Simulation summary

With LDA, we obtain for Mn4GaC [I422, tetragonal] (remark: not the ground state; doubtful; without LO-TO splitting) an ω_max(Γ) of 552 cm⁻¹.
With MACE-MPA-0+D3(BJ) (machine-learned potential), we obtain for LaPbSbO6 [P312] (at 20 GPa) an average volume per atom of 13.0 Å³/atom.
With HSE06, we obtain for HfSi2 [P6222] a density of states within about 0.2 eV of the Fermi energy of 0.277 states/eV per atom.
With HSE06, we obtain for MgZr2Ti [P4/mmm, tetragonal] a calculated energy band gap of 0.00 eV.
Calculations on BiCuO2 [P63/mmc, hexagonal] with PBEsol yield a conduction-band effective mass of 0.39 m_0.
With r2SCAN+D3(BJ), we obtain for MgH4O2Br2 [C2/m, monoclinic] (on the lattice of MgH4O2I2) (remark: without LO-TO splitting) an ω_max(Γ) of 3687 cm⁻¹.
Calculations on Sr3Bi2Se4Te2 [R-3m, rhombohedral] with mTASK yield a conduction-band effective mass of 0.29 m_0.
With DSH, we obtain for InAl3P2Sb2 [Cm, monoclinic] (+1.5% shear strain between [010] and [001]) a calculated minimum direct band gap of 1.379 eV.
With PET-OMat-S+D3(BJ) (machine-learned potential), we obtain for lithium thioantimonate [I-42m, tetragonal] an average volume per atom of 20.8 Å³/atom.
With r2SCAN, we obtain for ScAl2N3 [I-4m2, tetragonal] a lattice constant a of 3.202 Å, a c of 13.70 Å, a density of 3.333 g/cm³, an average distance from each atom to its closest neighbor of 1.942 Å, a shortest bond length from N to its first coordination sphere of 1.914 Å and a longest center-to-vertex distance in the N coordination polyhedron of 2.075 Å.
With r2SCAN, we obtain for HfSn2GeO8 [Cmm2, orthorhombic] a lattice constant a of 6.621 Å, a b-axis lattice constant of 6.662 Å, a c of 6.256 Å, a density of 7.420 g/cm³ and an average distance from each atom to its closest neighbor of 1.968 Å.
With HSE12, we obtain for GaAlS2Se [Cm, monoclinic] (+1% biaxial strain in the (100) plane) (remark: without LO-TO splitting) an ω_max(Γ) of 503 cm⁻¹.